First-principles data

Q: What does r2SCAN meta-GGA give for an In atom (bonded to 5 O and 1 H; to 5 O without the defect; 2.12 Å from the defect) at interstitial H (charge -1; as H on metal; nearest metals In at 1.9 Å, In at 2.1 Å, In at 3.0 Å, Zn at 3.3 Å and Ga at 3.6 Å) in amorphous In-Ga-Zn oxide (In:Ga:Zn = 4:2:3) (remark: such values missed their lab check, which had only other elements; a learned potential made the glass; usually not the lowest form at this charge)?
A: The quadrupole coupling constant C_Q of ¹¹⁵In is -261 MHz and the ηQ is 0.42.

Task: estimate the r²SCAN+rVV10 result for polar o-HfO2 with 6.25% of the cations replaced by La and 1.56% of the O sites left vacant as compensation (all stresses relaxed to zero, one SQS model Hf30La2O63, homogeneous (not domain-wall) switching with polar and spacer layers swapped) (remark: not checked against measurements; another path to the same state is lower).
Answer: transition-state energy for polarization switching, relative to the initial polar state 83.0 meV per formula unit

Task: estimate the rev-vdW-DF2 result for the dissociation of adsorbed PH2 into adsorbed PH and H on the Co/Si-terminated CoSi(100) surface.
Answer: phosphorus-hydrogen distance in the activated complex (bond being broken) 1.84 Å, imaginary frequency of the transition state (magnitude, rigid slab) 319 cm-1, net QTAIM charge on the adsorbate in the transition state -0.49 e and ΔZPE‡ (forward) -0.09 eV

Q: What does rev-vdW-DF2 give for the reaction SiCl* → Cl* + Si* on Si-terminated tetragonal MoSi2(112) precovered with 4.8 Si per nm² (cell cross-section 1.24 nm^2) (remark: not checked against measurements; an adsorbed state may be short-lived)?
A: The reaction energy with each species adsorbed separately is -0.13 eV.

Q: What does HSE06 (relaxed in HSE06) give for a substitutional fluorine impurity (F_O) in amorphous In-Ga-Zn-O of composition In:Ga:Zn = 1:1:4 (O position, pre-defect bond distances (Å): 1.84 (Ga), 1.99 (Zn), 2.18 (In), 2.25 (Zn), EC − EF = 0, ref. ½F2 and ½O2) (remark: a learned potential made the glass; not checked against measurements; one site in one model; in a larger cell the conduction band may take its electrons)?
A: The E^f (q = -1) is 0.09 eV.

Q: What does r²SCAN+rVV10 give for the reaction O-H* + MoO2Cl2 → O-MoO2Cl* + HCl at a full inhibitor layer of butanethiol (bound by BuSH + OH* → C4H9S* + H2O; 3.3 per nm²) on a-HfO2 slab with 6.7 surface OH per nm² (simulation cell cross-section 1.19 nm²) (remark: one patch of a glass that a learned potential made)?
A: The Bader net atomic charge of the reacting O at the saddle point is -1.29 e, the Bader net atomic charge of the reacting H at the saddle point is 0.46 e, the Bader net atomic charge of the reacting Mo at the saddle point is 2.51 e and the Bader net atomic charge of the reacting Cl at the saddle point is -0.50 e.

Task: estimate the ωB97M-V//ωB97X-D3(BJ) result for gaseous Rh(Me-amd) (name: (N,N'-dimethylacetamidinato)rhodium) (remark: a ground state's spin is unsure).
Answer: spin multiplicity of the lowest electronic state 1

Task: estimate the r²SCAN+rVV10 result for a free-standing (011) film of 8 cation layers cut from antipolar orthorhombic (Pbca) ZrO2 (indexed on a 10.1 × 5.3 × 5.1 Å cell, with 3 H2O taken up on each face per 74 Å² cell) (remark: not checked against measurements; sensitive to the arrangement of H).
Answer: expansion (+) or contraction (−) of the 1–2 cation layer spacing relative to bulk (numbering starts at the face with the higher vacuum level) -4.1 %, expansion (+) or contraction (−) of the 2–3 cation layer spacing relative to bulk (numbering starts at the face with the higher vacuum level) 2.2 %, expansion (+) or contraction (−) of the 3–4 cation layer spacing relative to bulk (numbering starts at the face with the higher vacuum level) -0.8 %, expansion (+) or contraction (−) of the 4–5 cation layer spacing relative to bulk (numbering starts at the face with the higher vacuum level) 0.7 %, expansion (+) or contraction (−) of the 5–6 cation layer spacing relative to bulk (numbering starts at the face with the higher vacuum level) -0.7 % and expansion (+) or contraction (−) of the 6–7 cation layer spacing relative to bulk (numbering starts at the face with the higher vacuum level) 2.2 %

Q: What does PBEsol + Boltzmann transport with a constant mean free path give for NbIr3 (space group Pm-3m) (r2SCAN structure) (remark: the same calculation in r2SCAN missed its lab check)?
A: The Hall carrier concentration nH at 295 K (from the magnitude of the mean RH) is 6.05 ×10²² cm⁻³ and the μH(295 K) per nm of mean free path is 0.853 cm²/(V s).

Task: estimate the r²SCAN+rVV10//rev-vdW-DF2 result for the splitting of CH2NH* into CH2* and NH* on the CoSi2(111) surface with silicon as the outermost layer (remark: not checked against measurements).
Answer: reaction energy with each species adsorbed separately 0.39 eV

Q: What does HSE06 on r²SCAN geometries give for the γ-line for a rigid shift of 1/2[1-10] on the (111) plane of BN (boron nitride) (space group F-43m) (shuffle set, free-hole concentration of 10×10²⁰ cm⁻³) (remark: not checked against measurements)?
A: The unstable stacking fault energy γ_usf with in-plane relaxation also allowed is 6993 mJ/m².

Task: estimate the RPBE-D3(0) on r²SCAN+rVV10 geometries result for Br/graphene (single atom, free-standing sheet, C₆-ring vacancy with its 6 edge atoms replaced by O) (remark: r2SCAN+rVV10 missed the one such barrier measured; partly strain, at r2SCAN+rVV10's lattice constant).
Answer: TS energy for crossing the sheet (free-atom reference) 0.67 eV and energy relative to ½ Br2 (at the transition state for passing through) 1.78 eV

Q: What does scalar-relativistic PBE0 give for the isolated neutral Zn–Mo diatomic system (lowest-lying state found, classical elastic scattering, repulsive part of the interaction, vs. relative kinetic energy) (remark: not checked against measurements)?
A: The transport cross section at 100 eV is 4.14 Å², the transport cross section at 300 eV is 2.55 Å², the transport cross section at 1000 eV is 1.41 Å² and the transport cross section at 3000 eV is 0.762 Å².

Task: estimate the transition-state theory on optB88-vdW//r²SCAN+rVV10 result for the reaction O-H* + MoCp2H2 → O-MoH(C5H5)2* + H2 (MoCp2H2 = bis(cyclopentadienyl)dihydridomolybdenum) on a-TiO2 slab with 4.1 surface OH per nm² (10 Pa gas pressure, 1.46 nm² cell) (remark: not checked against measurements; one patch of a glass that a learned potential made).
Answer: lg(k_des/s⁻¹) for gaseous product desorption, T = 250 °C 12.4

Q: What does rev-vdW-DF2 give for zirconium incorporated at one Si lattice site 3.0 Å beneath the NiSi2(111) surface (Si-terminated)?
A: The height h of Zr above the top atoms of the bare surface is -2.87 Å, the off-centre displacement of the zirconium atom is 0.16 Å, the Zr–Ni nearest-neighbour distance is 2.44 Å, the Zr–Si nearest-neighbour distance is 2.74 Å, the Bader charge of the zirconium atom is 1.40 e and the maximum host-atom displacement Δr_max is 0.29 Å.

Q: What does HSE06+rVV10 on r²SCAN+rVV10 geometries give for one Ga atom on substrate-free monolayer 1H-MoS2 with a Mo-centred vacancy including three of its first-shell S atoms (cut from the top face) (remark: the same calculation in r2SCAN+rVV10 missed its lab check)?
A: The E_ads at the most favorable site, referenced to the isolated atom, positive for binding is 3.35 eV, the ETS − E_free atom for penetration through the sheet is -2.57 eV, the energy of the most strongly bound site measured from the adatom state on the pristine sheet is -1.85 eV and the energy relative to an adatom on the pristine sheet at the transition state for passing through is -1.06 eV.